DFT results

When a (0001)-oriented BaSn₃ surface [#194] (film 8.1 angstroms in thickness) is calculated with PBE+D3(BJ), the surface formation energy is 0.64 J/m2. When MgSnGeSiN₄ [#1] is calculated with SevenNet-0 (machine-learned potential) (remark: doubtful: the cell and its end members may not have kept one structure), the ΔH_mix relative to Mg₂GeSiN₄ (Pc) and Sn₂GeSiN₄ (Pc) is 101.5 meV per atom. We ran LDA on Cd₄STe₃ [#25] and found that its density ρ is 5.864 g/cm^3, its ⟨dNN⟩ is 2.645 Å, its unit cell dimension a is 4.431 Å, its unit cell dimension b is 8.886 Å, its c-axis lattice parameter is 6.218 Å and its Te–neighbour distance averaged over the 4 closest atoms is 2.770 Å. When LiNO₂ [#44] is calculated with r2SCAN0, the computed bandgap is 5.03 eV. When the (11-20) surface plane of zinc germanium nitride (ZnGeN₂) [#160] (film 9.7 angstroms in thickness) is calculated with LDA, the ionization potential is 5.63 eV. We ran HSE06 on N-site O (O_N) (next to 4 Al) in GaAlN₂ [#156] (25% O-doped) (remark: doubtful) and found that its cell spin magnetic moment is 0.080 μB and its maximum local spin moment is 0.010 μB. We ran SevenNet-l3i5 (machine-learned potential) on C-site P (P_C) in TaNb₂CN₂ [#5] (biaxially strained by +2.4% in the ordered crystal's own (100) plane, 1 out of 4) and found that its substitutional energy is 0.48 eV. We ran vdW-DF2 on a (110)-oriented Mn₂CoPd surface [#123] (film 6.2 angstroms in thickness) and found that its computed bandgap is 0.00 eV. When a (110)-oriented chalcopyrite copper gallium telluride surface [#122] (film 8.6 angstroms in thickness) is calculated with PBE, the ⟨dNN⟩ is 2.572 Å, the slab thickness d between the centres of the outermost atoms is 7.070 Å and the minimum atomic pair distance r_min is 2.511 Å. We ran r2SCAN on lithium niobate (LiNbO₃) [#12] (remark: doubtful: it includes the strain energy of another functional's geometry) and found that its E_f is -2.75 eV atom⁻¹. Experimentally, LiNbO3 (hexagonal, R3c) has a formation enthalpy of -1365.2 kJ/mol (298 K). We ran HSE06@PBE on Mg₃Ag₂Te₄ [#215] and found that its computed largest spacing between adjacent energy levels near the Fermi level is 1.755 eV and its computed ε(lowest unoccupied) − ε(highest occupied) is 1.755 eV. When In₃AlTeSe₃ [#156] is calculated with HSE06+D3(BJ), the computed bandgap is 0.89 eV. We ran LDA on a two-dimensional structure of 2H-tungsten ditelluride (2 ML) (remark: doubtful) and found that its direction-averaged hole mass mh (harmonic mean) is 2.189 m_e. We ran PBEsol on the (001) surface of IrTe2 [C2/m] (8.8 Å film) and found that its surface formation energy is 0.94 J/m2. We ran PBEsol on a (010)-oriented Cu₂ClBr surface [#26] (film 19.9 angstroms in thickness) and found that its ⟨dNN⟩ is 2.310 Å, its slab thickness d between the centres of the outermost atoms is 18.05 Å and its minimum atomic pair distance r_min is 2.247 Å. When Ga₄AlP₂N₃ [#8] is calculated with PBE, the ΔH_mix relative to Ga₄AlP₅ (Imm2) and Ga₄AlN₅ (Imm2) is 199.4 meV per atom. When the (001) surface of rock-salt CdS [Fm-3m] (8.1 Å film) is calculated with PET-OMat-S+D3(BJ) (machine-learned potential), the surface formation energy is 0.58 J/m2. When the (111) surface plane of tellurium (Te) [#221] (film 7.3 angstroms in thickness) is calculated with PBEsol, the surface formation energy is 0.65 J/m2. When B2 AuZn [Pm-3m] is calculated with vdW-DF-C09, the electronic DOS in a window of about ±0.4 eV centered on the Fermi energy is 0.232 states/eV per atom. When a sheet of BiTeI [P3m1] (3 layers) is calculated with r2SCAN+D3(BJ), the ⟨dNN⟩ is 3.117 Å, the distance between the outermost atomic planes is 17.89 Å and the average spacing between neighboring layers is 7.056 Å. We ran PET-OMat-S (machine-learned potential) on InGaAlP3 [P3m1] and found that its V/N is 22.6 Å³/atom. When a (11-20)-oriented AuCrO₂ surface [#166] (film 6.1 angstroms in thickness) is calculated with PBE, the ionization potential is 4.34 eV. When CoNi₄Al₂Si₃ [#38] is calculated with LDA (remark: doubtful: it includes the strain energy of another functional's geometry), the ΔH_mix relative to CoNi₄Al₅ (Cmmm) and CoNi₄Si₅ (Cmmm) is -51.72 meV per atom. When a (110)-oriented AlInGaPSb₂ surface [#20] (film 17.2 angstroms in thickness) is calculated with r2SCAN+rVV10 (remark: doubtful: it includes the strain energy of another functional's geometry), the surface formation energy is 0.81 J/m2.